Calculated properties

InPb₂Te in R3̄m, wavelength: 532, thickness: 10 | PBE | C*: 3 | solar absorptance of a flat surface: 22 % | visible light transmittance of a 10 nm thick film: 24 % | width of the energy window where the principal components of Re ε differ in sign: 0.00 eV
Zr₂TcOs in Fm3̄m, wavelength: 633, thickness: 10 | r2SCAN | C*: 5 | solar absorptance of a flat surface: 44 % | visible light transmission (VLT) at 10 nm film thickness: 16 % | width of the energy window where the principal components of Re ε differ in sign: 0.00 eV | 633 nm reflectivity contrast between light polarizations: 0 points
PdGaAl in Pnma, wavelength: 633, thickness: 10 | PBEsol | C*: 22 | solar absorptance of a flat surface: 21 % | visible light transmission (VLT) at 10 nm film thickness: 49 % | width of the energy window where the principal components of Re ε differ in sign: 0.00 eV | 633 nm reflectivity contrast between light polarizations: 2 points
Ba₄PtHg₃ in Im3̄m, wavelength: 800, thickness: 10 | PBEsol | C*: 8 | solar absorptance of a flat surface: 40 % | visible light transmittance of a 10 nm thick film: 36 % | width of the energy window where the principal components of Re ε differ in sign: 0.00 eV
Lu₂SnC MAX phase, wavelength: 633, thickness: 10 | PBEsol | C*: 10 | solar absorptance of a flat surface: 46 % | visible light transmission (VLT) at 10 nm film thickness: 37 % | width of the energy window where the principal components of Re ε differ in sign: 0.47 eV | 633 nm reflectivity contrast between light polarizations: 26 points
rutile IrO₂, wavelength: 633, thickness: 200 | PBEsol | C*: 17 | solar absorptance of a flat surface: 61 % | visible light transmission (VLT) at 200 nm film thickness: 5 % | width of the energy window where the principal components of Re ε differ in sign: 0.00 eV | 633 nm reflectivity contrast between light polarizations: 17 points
Li₆Al₅H₅ in R3̄m, wavelength: 633, thickness: 10 | r2SCAN+rVV10 | C*: 4 | solar absorptance of a flat surface: 19 % | visible light transmission (VLT) at 10 nm film thickness: 16 % | width of the energy window where the principal components of Re ε differ in sign: 0.66 eV | 633 nm reflectivity contrast between light polarizations: 33 points
TlBa₂PbO₆ in R3̄, wavelength: 633, thickness: 200 | PBEsol | C*: 6 | solar absorptance of a flat surface: 72 % | visible light transmission (VLT) at 200 nm film thickness: 2 % | width of the energy window where the principal components of Re ε differ in sign: 0.00 eV | 633 nm reflectivity contrast between light polarizations: 2 points
Pd₃HgCd₂ in P4/mmm, wavelength: 800, thickness: 10 | PBEsol | C*: 4 | solar absorptance of a flat surface: 35 % | visible light transmittance of a 10 nm thick film: 34 % | width of the energy window where the principal components of Re ε differ in sign: 0.00 eV
SrMg₂Ag in Cmcm, wavelength: 300, thickness: 10 | PBE | C*: 5 | solar absorptance of a flat surface: 26 % | visible light transmittance of a 10 nm thick film: 27 % | width of the energy window where the principal components of Re ε differ in sign: 0.00 eV
BaSrAl₄ in F4̄3m, wavelength: 633, thickness: 10 | PBE | C*: 6 | solar absorptance of a flat surface: 34 % | visible light transmission (VLT) at 10 nm film thickness: 22 % | width of the energy window where the principal components of Re ε differ in sign: 0.00 eV | 633 nm reflectivity contrast between light polarizations: 0 points
Ba2Rh3Pd in R-3m, wavelength: 633, thickness: 10 | PBEsol | C*: 8 | solar absorptance of a flat surface: 42 % | visible light transmission (VLT) at 10 nm film thickness: 29 % | width of the energy window where the principal components of Re ε differ in sign: 0.00 eV | 633 nm reflectivity contrast between light polarizations: 0 points | mean absorption cross section per unit volume of a small sphere in water at wavelengths from 400 to 700 nm: 16.0 μm² per μm³